{"compound": "Si(100)-(2×1), with one OH and one H on each dimer, and every OH on the same side of the row", "system": "band of the Si-H stretch of SiH bonded to three Si (2 modes per cell) at the reacting site after the step O-H* + MoO2Cl2 → O-MoO2Cl* + HCl, 1.2 nm² cell", "method": "r²SCAN+rVV10", "remark": "not checked against measurements; this method's intensities are noisy on Si and Ge, and weak ones by twofold or more; the product may have lower forms", "surface-normal component of the infrared intensity per cell [km/mol]": 22}
{"compound": "amorphous SiO₂ surface with 4.1 OH groups per nm²", "system": "band of the symmetric Si-Cl stretch of Cl bonded to Si (mixed with the skeletal bend at SiH bonded to two Cl and O; one mode per cell) at the reacting site after the step O-H* + SiHCl3 → O-SiHCl2* + HCl, supercell cross-section 1.5 nm²", "method": "PBEsol", "remark": "not checked against measurements; one small patch, and a learned potential made the glass; the product may have lower forms; less sure, as it couples to atoms that were held", "surface-normal component of the infrared intensity per cell [km/mol]": 0.0}